Simulation summary

We ran TASK on a missing Ga atom near the Al2O3/Ga-terminated GaAs(001) interface (6.1 Å into the GaAs from interface 1, the upper cation-terminated (001) face of GaAs against Al2O3, at a site bonded to 4 As) (remark: one site in one model; a metastable level in HSE06; the defect moves or rebonds away from this site; not converged with the cell's size; the same calculation in HSE06 missed its lab check) and found that its transition level above valence band of GaAs (+1/0) is 0.83 eV.
We ran TASK on a vacant As site close to the coherent, pseudomorphic Al0.25Ga0.75As/GaAs(001) interface (3.5 Å into the GaAs from interface 1, at a site bonded to 4 Ga) (remark: one site in one model; one charge is only metastable; the same calculation in HSE06 missed its lab check) and found that its transition level above valence band of GaAs (+3/+2) is -0.06 eV, its transition level above valence band of GaAs (+3/+1) is -0.22 eV and its transition level above valence band of GaAs (+2/+1) is -0.39 eV.
When a vacant As site close to the coherent, pseudomorphic In0.5Ga0.5P/GaAs(001) interface (2.1 Å into the GaAs from interface 1, at a site bonded to 4 Ga) is calculated with HSE (remark: one site in one model; one charge is only metastable; includes a wider rearrangement of the stack; this method missed its lab check), the transition level above valence band of GaAs (-1/-2) is 1.28 eV, the transition level below conduction band of GaAs (-1/-2) is -0.03 eV, the transition level above valence band of In0.5Ga0.5P (-1/-2) is 1.64 eV and the transition level below conduction band of In0.5Ga0.5P (-1/-2) is 0.12 eV.